Compound & Symmetry & Case & Method & Result \\
\hline
Cu₂Ge₃O₈ & C2/m, #12 & calculated at 300 K & r²SCAN & frequency at which the normalised accumulated lattice thermal conductivity for 100 nm crystallites reaches 50% 93 cm⁻¹; frequency at which the normalised accumulated lattice thermal conductivity for 100 nm crystallites reaches 90% 265 cm⁻¹ \\
Al₂GaScO₆ & C2/c, #15 & - & r²SCAN & high-frequency dielectric constant ε_∞ 3.45; vibrational part of the static dielectric constant 7.72; refraction index 1.86; optical anisotropy Δn 0.068; optical reflectivity at photon energies below E_g 0.090; electronic polarizability 11.4 Å³ per formula unit \\